DFT results

* AgSbH6 (space group P4/mmm), P4/mmm order with 33% unlike pairs: SOGGA computed band gap 0.00 eV
* LiS (space group P63/mmc): CAM-B3LYP computed band gap 5.21 eV
* YBiO4 (space group I41/amd), lattice fixed to that of YVO4: MGGAC computed band gap 2.05 eV
* Ca2LaIn9 (space group I4/mmm): r2SCAN meta-GGA computed band gap 0.00 eV
* beta-tin Si: HSE12 computed band gap 0.00 eV [experiment: Si (phase not stated): band gap 1.12 eV (indirect, intrinsic)]
* Ba3Sr2CaPd3Ag3 (space group C2), +2% biaxial strain in the (100) plane: DFT-LDA computed band gap 0.00 eV
* CaSc2Te4 (space group I422), on the lattice of CaAl2Te4: HSE06 hybrid DFT computed band gap 1.44 eV
* AgZnNbO4 (space group C2), C2 order: HSE06 hybrid DFT computed band gap 2.66 eV
* Ga2AlN2Sb (space group P63mc): HSE06+D3(BJ) computed band gap 0.00 eV
* C6H16I2N2Pd (space group C2/c), under 1 GPa: HSE06 hybrid DFT computed band gap 2.64 eV
* GePbC2 (space group P3m1), at 1 GPa: DFT-LDA computed band gap 0.00 eV
* Ti4GaSiC2 (space group P-6m2): r2SCAN meta-GGA computed band gap 0.00 eV